First-principles data

GaB2P3 [P3m1, #156], neutral B vacancy (V_B) (site 2 of 4), 48-atom cell, chemical potentials of the pure elements by PBEsol => ΔEf 3.1 eV
Pt3TiSe8 [P-3m1, #164], neutral Ti antisite on the Pt site (Ti_Pt) (site 1 of 2), 36-atom cell, chemical potentials of the pure elements by rVV10 => ΔEf -1.5 eV
InGa2N2As [P3m1], neutral Ga vacancy (next to 1 N), 24-atom cell, from the pure elements by HSE06 (remark: doubtful: it includes the strain energy of another functional's geometry) => ΔEf 1.9 eV
In2CuAgSe2Te2 [C2, #5], neutral In antisite on the Te site (In_Te), 32-atom cell, chemical potentials of the pure elements by PET-MAD-S 1.6 (machine-learned potential) => ΔEf 1.6 eV